amorphous Si3N4 with NH2 and NH surface densities of 4.3 and 4.3 nm⁻², etch step (*N)2SiF2 + HF(g) → (*N)SiF3 + *NH (HF breaking the Si-N back bond; once the site has reacted with 1 HF), fourfold-coordinated Si, initially 1.59/1.61 Å from its F neighbors and 1.73/1.75 Å from its N neighbors, 1.73 Å bond dissociates, 1.16 nm² simulation cell
functional: r2SCAN+rVV10
remark: not checked against measurements; one patch of a glass that a learned potential made; one site of one small amorphous model; the surface is metastable, as it has a lower form
initial-state adsorption energy E_ad (negative for binding): -0.49 eV

N-vacancy defect near the interface between Si4O5N2 and Si(001), at a depth of 1.7 Å in amorphous Si4O5N2 from interface 1, 3-fold coordinated by Si
functional: TASK
remark: one site in one model; a lower state of another sort isn't counted; not converged with the cell's size; the same calculation in HSE06 missed its lab check
effective correlation energy U_eff at charge state 0: -1.05 eV

reaction Mo(C6H6)* → Mo* + C6H6* on Si-terminated hexagonal MoSi2(10-11)
functional: r2SCAN+rVV10//rev-vdW-DF2
remark: this method puts whole depositions too far uphill
reaction energy for separately adsorbed reactants and products: 2.29 eV

the gas-phase oxidative addition Ir(acac)(cod) + H2O → IrH(acac)(cod)(OH), acac: acetylacetonate, cod: 1,5-cyclooctadiene
functional: ωB97M-V//ωB97X-D3(BJ)
remark: this method missed its lab check on transition metals' reaction enthalpies
298 K reaction enthalpy: 37.7 kJ/mol
Gibbs free energy of the products relative to the reactants at 100 °C and 1 bar: 94.7 kJ/mol
Gibbs free energy of the products relative to the reactants at 200 °C and 1 bar: 110.0 kJ/mol
Gibbs free energy of the products relative to the reactants at 300 °C and 1 bar: 125.2 kJ/mol
Gibbs free energy of the products relative to the reactants at 400 °C and 1 bar: 140.1 kJ/mol

the fourth intermediate in the aqueous cleavage of the Si-N bond of Si(NH2)3-NHSiF3 (a cluster model of silicon nitride) by acid hydrolysis with H3O⁺, 3 further explicit waters, etchant at 1 mol/L, associative path; at this point: adduct
functional: ωB97M-V/SMD//B3LYP-D4
Wiberg bond order between the central Si and the leaving N: 0.61
IAO net charge q(Si) of the central atom: 1.75 e
charge of the departing N atom in the intrinsic atomic orbital basis: -1.21 e

Rh (space group Fm-3m), free-standing 1.06 nm diameter [111] nanowire, 42 atoms per repeat
functional: DFT-r2SCAN
remark: magnetic here, unlike the bulk, perhaps spuriously
mean relative bond-length change Δd/d_0 on relaxing the ideal bulk-truncated structure: -1.4 %
greatest width of the nanowire between atomic centres: 9.4 Å

alpha-aluminum(III) oxide, germanium-for-aluminum substitution, defect charge -3, Ge in a relaxed off-site position, scattering by free carriers excluded, 1e20 defects per cm³
functional: r2SCAN + T-matrix and Boltzmann transport
remark: this method missed its lab check on dopants that give free carriers; the defect's scattering is probably a little low
avg. phonon-defect relaxation rate 1/τ_def (f = 2 THz): 5.9 ns⁻¹
avg. phonon-defect relaxation rate 1/τ_def (f = 3 THz): 240 ns⁻¹
avg. phonon-defect relaxation rate 1/τ_def (f = 4 THz): 310 ns⁻¹
avg. phonon-defect relaxation rate 1/τ_def (f = 6 THz): 370 ns⁻¹
avg. phonon-defect relaxation rate 1/τ_def (f = 8 THz): 280 ns⁻¹
avg. phonon-defect relaxation rate 1/τ_def (f = 12 THz): 300 ns⁻¹

elemental silicon, interstitial hafnium, charge 0, spin 1, about C3v symmetry, nucleus: Si with 4 Si at 2.31 to 2.46 Å and 1 Hf at 2.52 Å, 2.52 Å from the atom with the most spin, mean of 3 alike
functional: PBEsol on HSE06 geometries
remark: the ground state is unsure; sensitive to the k-mesh
local spin population from Voronoi analysis: 0.050 electrons

a-InGaZnO (In:Ga:Zn = 2:1:2), In atom (with a share of the trapped electrons; neighbours O at 2.09, 2.16, 2.26 and 2.30 Å; nearest metal Ga at 2.59 Å; 3.62 Å from the defect) at an O vacancy holding one H (charge -1; as H on metal; the missing O was bonded to 2 Ga and 1 Zn; nearest metals Zn at 1.7 Å, Ga at 1.8 Å, Ga at 2.6 Å, Zn at 2.9 Å and In at 3.2 Å)
functional: DFT-r2SCAN
remark: a learned potential made the glass; it may ionize in a larger cell; metals trap two of the electrons, and in HSE06 such forms are almost never as stable as charge +1; includes a lasting rearrangement of the glass
gain ΔN_s in sphere-integrated s-state occupation, referenced to the same atom in the defect-free system: 0.15

a-Al2SiO5, reaction Al-O + H2O → Al-OH + H-O of one molecule with one Al-O bond, single representative site, initially r(Al–O) = 1.81 Å, 4 O on the attacked Al, 3 Al on the leaving O, angles to the bond 110°/115°, transition state
functional: r2SCAN+rVV10
remark: a learned potential made the glass; other bonds change too; the attacked bond doesn't fully break
Bader charge on Al at the site of attack: 2.50 e
net Bader charge on the departing O: -1.56 e
Bader charge of the molecule-derived O: -1.45 e
Bader charge q(H) of the transferred atom: 0.63 e

a free-standing (110) film of 4 cation layers cut from rutile (P42/mnm) GeO2, in-plane lattice relaxed, with areas as cut, bare
functional: r2SCAN on r2SCAN+rVV10 geometries
remark: not checked against measurements
E_surf (mean of both faces): 1.11 J m-2
energy above the bulk P42/mnm rutile phase: 310.7 meV per cation
absolute electrostatic potential energy difference between the vacuum regions on either side of the slab: 0.00 eV

gaseous 4-FC6H4NH2, name: 4-fluoroaniline
functional: ωB97X-D3(BJ)
bond length between N and H: 1.008 Å
bond length between N and C: 1.402 Å
r_min(C–C bond): 1.390 Å
length of the longest carbon–carbon bond: 1.403 Å
bond length between C and H: 1.094 Å
bond length between C and F: 1.356 Å